Compound & Case & Method & Remark & net Pt GPC at 400 °C [atoms/nm²] & net Si GPC at 400 °C [atoms/nm²] \\
\hline
thermal ALD of PtSi on Si-terminated PtSi(011) (axes b < a < c) from Pt(CH3)2(cod), then SiH4 & doses: 10 Pa for 2 s then 100 Pa for 10 s, with 5 s purges, cod: 1,5-cyclooctadiene & a mean-field microkinetic model on RPBE//rev-vdW-DF2 (worse than guessing on published processes) & this model missed its lab check; growth from the precursor alone may be false; the model has no sink for the precursor's carbon, so any that stays limits growth; saturation is unsure, as dense layers rebuild the surface; no growth of PtSi, with solid C favoured; that may be false, as this functional puts deposition too far uphill & 0.00 & 0.00 \\